At the PBE0 level, delafossite copper indium oxide (R3̄m) shows a calculated band gap of 2.46 eV.